Calculated properties

* trirutile-type NiSb2O6, (110)-oriented surface: r2SCAN+U VBM depth below vacuum 7.2 eV
* AgPtPS2 (Cmc21), (010) surface: r2SCAN+rVV10 VBM depth below vacuum 4.2 eV
* ScAl(BO3)2 (R-3, #148), (10-14)-oriented surface: r²SCAN VBM depth below vacuum 7.3 eV
* PbSb2O6-type CaSb2O6, (0001)-oriented surface: r²SCAN VBM depth below vacuum 5.7 eV
* SrPbO2 (C2/c, #15), (11-1)-oriented surface: r²SCAN VBM depth below vacuum 4.6 eV
* ScInTe3 (Cmc21, #36), (010)-oriented surface: r2SCAN+rVV10 VBM depth below vacuum 5.5 eV
* CuAlTeSe (Cc, #9), (010)-oriented surface: r2SCAN+rVV10 VBM depth below vacuum 5.4 eV
* Na3Cu2FeO6 (C2/m, #12), (11-2)-oriented surface: r2SCAN+U VBM depth below vacuum 4.7 eV
* SnO (Cmce, #64), (001)-oriented surface: r2SCAN+rVV10 VBM depth below vacuum 5.5 eV; vs experimental value: SnO (P4/nmm): ionisation energy = 4.65 eV (film, p-type, measured in air, photoelectron spectroscopy in air)
* LaHo3S6 (P21/m), (30-1) surface: r²SCAN (remark: 4f levels left out) VBM depth below vacuum 6.3 eV
* La2Pd2O5 (P42/m), (100) surface: r²SCAN VBM depth below vacuum 4.6 eV
* AgCdAlTe3 (C2221, #20), (310)-oriented surface: r²SCAN VBM depth below vacuum 5.5 eV
* Rb2AlH2F3 (Cmmm), (110) surface: r²SCAN VBM depth below vacuum 3.6 eV
* K4ZnW3O12 (P212121, #19), (001)-oriented surface: r²SCAN VBM depth below vacuum 5.9 eV
* MgAlBO4 (Pnma), (100) surface: r²SCAN VBM depth below vacuum 5.1 eV
* Mg2Te3O8 (C2/c, #15), (110)-oriented surface: r²SCAN VBM depth below vacuum 6.5 eV